Calculated properties

crystal & space group & functional & result \\
\hline
tetragonal SrPt2ZnIn & I-4m2 & r2SCAN & absorption cross section per unit volume of a small sphere in water from 400 to 700 nm 21 μm²/μm³; absorption cross section per unit volume of a small sphere in water from 700 to 1350 nm 7.5 μm²/μm³ \\
MgZn3W4O16 & P2 & GW (G₀W₀@r2SCAN) & Z(VBM) 0.76; QP weight at the CBM 0.80; theoretical band gap including spin-orbit coupling 4.73 eV \\
hexagonal europium disilicide (EuSi2) & P6/mmm & r2SCAN & density of states at the Fermi level 0.48 per eV per atom \\
tetragonal Mn3Co & P4/mmm & r2SCAN & Mn 3d electron count per atom (filled states) 5.6; centre of gravity of the occupied Mn 3d states with respect to the Fermi energy -3.41 eV; Co 3d electron count per atom (filled states) 7.9; centre of gravity of the occupied Co 3d states with respect to the Fermi energy -2.37 eV \\
hexagonal La3AuAl3Sn2 & P-62m & r2SCAN & bulk resistivity times mean free path along the axis where the product is largest 34.9 ×10⁻¹⁶ Ω m² \\
tetragonal TiAu4 & I4/m & r2SCAN & first-neighbor distance r(Au–Au) 2.81 Å; minimum titanium–gold bond distance d_min 2.85 Å \\
Pd5In2 & Pnma & r2SCAN & formation energy -0.53 eV per atom \\
monoclinic Cs2Np2VSe6 & C2/m & r2SCAN+rVV10 & hole effective mass along [010] 12 m0; hole effective mass at 8° from the a axis 15 m0; mh* (8° from c*) 23 m0 \\
orthorhombic HfNiPd & Amm2 & r2SCAN & formation energy -0.57 eV per atom \\
RbK2HgF6 & P21/c & r2SCAN & hole effective mass along [010] 35 m0 \\
rhombohedral Li2NbBr6 & R-3 & HSE06 & highest Nb on-site moment magnitude within atom-centered spheres 0.70 μ_B \\
Ca3Pd4Sb2 & C2/m & r2SCAN & orbital-resolved DOS at EF for Ca 3d (eV⁻¹ per Ca atom) 0.13; orbital-resolved DOS at EF for Pd 4d (eV⁻¹ per Pd atom) 0.15; orbital-resolved DOS at EF for Sb 5s (eV⁻¹ per Sb atom) 0.011; orbital-resolved DOS at EF for Sb 5p (eV⁻¹ per Sb atom) 0.31 \\